formula & space group & case & method & remark & result \\
\hline
Al$_{2}$O$_{3}$ layer on the (0001) surface of Al$_{0.25}$Ga$_{0.75}$N & - & Al atom (bonded to 2 O at 1.79 to 1.94 Å and 2 N at 1.87 to 1.89 Å; 2.0 Å from the defect's centre; 0.8 Å into the Al0.25Ga0.75N from the interface at the Ga face (0001) of Al0.25Ga0.75N) at an N vacancy (charge +3; 1.5 Å into the Al0.25Ga0.75N from the interface at the Ga face (0001) of Al0.25Ga0.75N) in a stack & HSE06 ΔSCF & atoms' shifts narrowly missed their lab check; one small model of the interface; the glass has partly ordered; includes a wider rearrangement of the stack; atoms move off their sites; the frozen core made Al's shifts 12% off in test molecules; not converged with the cell's size & Al 2p binding energy shift with respect to the same atom without the defect 1.48 eV \\
Ag & Fm-3m & Zr migration by the vacancy mechanism, path: the lowest for long-range travel, on Ag's site, paired with a vacancy of Ag & RPBE & - & diffusion energy barrier 0.72 eV \\
gaseous ZrCl2 & - & name: zirconium dichloride & PBE0-D3(BJ)//ωB97X-D3(BJ) & not a one-electron transition, so may not be a spectrum's first strong band & ionisation energy (vertical) 7.54 eV \\
gas-phase reaction W(C6H6)(CO)3 → W(CO)3 + C6H6 & - & - & CCSD(T)//PBE0-D3(BJ) & not checked against measurements & ΔH$_{diss}$(298 K) of the bond 330.5 kJ/mol \\
isolated neutral In–Os diatomic system & - & lowest-energy electronic solution found & scalar-relativistic r2SCAN & - & energy gap between the two lowest electronic configurations found at 1.5 Å 0.14 eV; energy gap between the two lowest electronic configurations found at 1.6 Å 0.22 eV; energy gap between the two lowest electronic configurations found at 1.8 Å 0.43 eV; energy gap between the two lowest electronic configurations found at 2 Å 0.13 eV; energy gap between the two lowest electronic configurations found at 2.2 Å 0.33 eV; energy gap between the two lowest electronic configurations found at 2.4 Å 0.43 eV \\
gas-phase DEA pathway from InCl(NH$_{2}$) to the fragment anion NH$_{2}$⁻ and its neutral counterpart InCl & - & - & CCSD(T)//ωB97X-D3(BJ) & not checked against measurements & thermodynamic threshold energy at 0 K 0.16 eV \\
IGZO & P2/m & V$_{In}$-W$_{In}$ associate, Ga and Zn ordered in rows, charge +1, spin 1/2, on the In site with 6 O at a mean 2.19 Å and the In site with 6 O at a mean 2.19 Å, about C1 symmetry, nucleus: O with 1 Zn at 2.02 Å and 2 In at 2.22 to 2.23 Å, with the most spin & hybrid DFT (HSE06) & - & integrated p spin density inside the atomic PAW sphere 0.726 electrons \\
the gas-phase dissociative ionization e⁻ + HfCl2(NMe2) → HfCl(NMe2)⁺ + Cl + 2 e⁻ & - & - & B2GP-PLYP-D3(BJ)//ωB97X-D3(BJ) & not checked against measurements & thermodynamic threshold energy at 0 K 11.70 eV \\
gaseous TaF(NH2)⁻ & - & triplet, anion of: amidofluorotantalum & ωB97X-D3(BJ) & a ground state's spin is unsure & zero-point energy correction 0.658 eV; ω$_{min}$ (harmonic) 63 cm⁻¹; highest harmonic vibrational frequency 3661 cm⁻¹ \\
hydrogenated amorphous SiC with 42 atomic percent hydrogen (simulated as Si$_{40}$C$_{44}$H$_{60}$) & - & reaction Si-Si + HCl → Si-Cl + H-Si of one molecule with one Si-Si bond, one typical scissile bond of 2.4 Å, first coordination shell of the attacked Si: 1 H, 1 C, 2 Si, of the leaving Si: 3 C, 1 Si at 89°, 111° and 119° from the bond & PBE0-D3(BJ) on r2SCAN+rVV10 geometries & the glass is a bond-switching model; the highest of 2 saddles & calculated zone-centre energy gap of the cell at the reaction's saddle point 3.94 eV \\
gaseous MoH2Cl3⁺ & - & triplet, rearranged, cation of: trichlorodihydridomolybdenum & r2SCAN-D4//ωB97X-D3(BJ) & the singlet is spin-contaminated, so the true gap is probably about twice this & ΔE$_{elec}$(singlet − triplet) 0.29 eV \\
Ce-doped m-HfO$_{2}$ (P21/c), 3.12 cat% Ce & - & fully relaxed, single Hf$_{31}$CeO$_{64}$ SQS & DFT (LDA) & - & shortest edge length of the pseudo-cubic unit cell 5.064 Å; pseudocubic lattice parameter b$_{pc}$, with a$_{pc}$ ≤ b$_{pc}$ ≤ c$_{pc}$ 5.153 Å; longest pseudocubic axis 5.225 Å \\
C on Si's site near the interface of nitrided SiO2 on the polar faces of 4H-SiC & - & 5.8 Å into the 4H-SiC from interface 1, the Si face, (0001), of 4H-SiC against nitrided SiO2, at a site bonded to 4 C & hybrid DFT (HSE06) & one site in one model; this method missed its lab check & effective correlation energy U_eff at charge state +1 0.26 eV; effective correlation energy U_eff at charge state 0 3.59 eV; effective correlation energy U_eff at charge state -1 -0.15 eV \\
rs-GaN doped with 6.25% O (anion-site basis) and containing 2.08% compensating cation vacancies (cation-site basis) & - & σ = 0, Ga$_{47}$N$_{45}$O$_{3}$ supercell & r2SCAN+rVV10 & - & CN_eff(Ga) 5.9; average bond distance of Ga to its bonded neighbors 2.098 Å; CN_eff(N) 5.8; average bond distance of N to its bonded neighbors 2.095 Å; CN_eff(O) 5.5; average bond distance of O to its bonded neighbors 2.145 Å \\
dissociative ionization of gaseous Mo(PF$_{3}$)$_{3}$ to Mo(PF$_{3}$)$_{2}$⁺ + PF$_{3}$ + 2e⁻ by electron impact & - & - & ωB97M-V//ωB97X-D3(BJ) & not checked against measurements; far from the other functionals; a ground state's spin is unsure & thermodynamic threshold energy at 0 K 9.15 eV \\
a-Al$_{2}$O$_{3}$ slab with 7.2 surface OH per nm² & - & reaction acetone → acetone* (bound by its C and its O), surface cell area 1.11 nm² & ωB97M-V//r2SCAN+rVV10 & not checked against measurements; one patch of a glass that a learned potential made; the slab has a lower form & ΔE, separated reactants → adsorbed products, annealed surface -0.83 eV \\
CH$_{3}$C(CH$_{2}$)CH$_{3}$(a) → CH$_{3}$C(CH$_{2}$)CH$_{2}$(a) + H(a) on RhAl(110)-Al/Rh & - & - & harmonic transition-state theory on RPBE//rev-vdW-DF2 & - & log₁₀(k_−1/s⁻¹), reverse step, per site with θ = 1 for each reacting adsorbate, T = 300 °C 6.2; log10 of the reaction probability per incident gas molecule at 300 °C -11.9 \\
an isolated pair of neutral Te and Xe atoms & - & lowest electronic state found, spin-unrestricted & scalar-relativistic PBE0 & unlike r2SCAN's & N$_{α}$ − N$_{β}$ at R = 0.6 Å 2; N$_{α}$ − N$_{β}$ at R = 0.9 Å 2 \\
gaseous GaFBr2⁺ & - & doublet, cation of: dibromofluorogallium & ωB97X-D3(BJ) & - & mode 1 harmonic frequency (6 modes sorted low to high) 107 cm⁻¹; mode 2 harmonic frequency (6 modes sorted low to high) 120 cm⁻¹; mode 3 harmonic frequency (6 modes sorted low to high) 128 cm⁻¹; mode 4 harmonic frequency (6 modes sorted low to high) 238 cm⁻¹; mode 5 harmonic frequency (6 modes sorted low to high) 314 cm⁻¹; mode 6 harmonic frequency (6 modes sorted low to high) 799 cm⁻¹ \\
hydroxylated α-cristobalite SiO$_{2}$(101) with 4.9 OH/nm² as single silanols & - & ordered monolayer of the aminosilane C10H12F5NSi (O-H* + R-SiMe2(NMe2) → O-SiMe2R* + HNMe2, R = pentafluorophenyl), 2-molecule cell, 2.45 molecules/nm² & optB88-vdW on rev-vdW-DF2 geometries & this kind of calculation missed its lab check; such changes were mostly too negative & work function shift ΔΦ on coating (vacuum-level step, excluding band bending) 0.20 eV \\
surface reaction RuOF$_{3}$_ads → RuOF$_{2}$_ads + F_ads on single-crystal Ru(0001) & - & - & harmonic transition-state theory on optB88-vdW//rev-vdW-DF2 & the same calculation in rev-vdW-DF2 missed its lab check on barriers & log₁₀ of the forward rate constant k$_{f}$ (s⁻¹) at 200 °C 8.7; log₁₀ of the forward rate constant k$_{f}$ (s⁻¹) at 300 °C 9.4; log₁₀ of the forward rate constant k$_{f}$ (s⁻¹) at 400 °C 9.8; log₁₀(k_−1/s⁻¹), reverse step, per site with θ = 1 for each reacting adsorbate, T = 300 °C 7.2 \\
PtSi & Pnma & free-standing 0.76 nm diameter [001] nanowire, 18 atoms per repeat, as Pt9Si9 & RPBE on rescaled r2SCAN geometries & not checked against measurements; partly reconstructed from the ideal cut & per-atom excess energy E$_{exc}$ vs. bulk (0 K) 0.663 eV per atom; excess energy normalized by the nominal surface area at 0 K 1.31 J/m2 \\
reaction Al(CH$_{3}$)$_{3}$I* + TaI$_{4}$* → Al(CH$_{3}$)$_{2}$I* + Ta(CH$_{3}$)I$_{4}$* on the Al-terminated Al$_{3}$Ta(110) surface & - & - & rev-vdW-DF2 & this method puts whole depositions too far uphill & reaction energy E$_{rxn}$, non-interacting separate adsorbates 0.43 eV \\
clean Mo(110) & - & C atom (in C2H6N; bonded to 3 H and N; one of 4 alike) of reacted Sn(NMe2)4 (split into C4H12N2Sn (on Mo) and 2 × C2H6N (on Mo)), θ = 0.89 nm⁻² & RPBE ΔSCF on r2SCAN+rVV10 geometries & its lab check passed, but had no case like this; other products may be lower & C 1s core-level binding energy relative to E$_{F}$ (calibrated against one experimental peak) 285.39 eV \\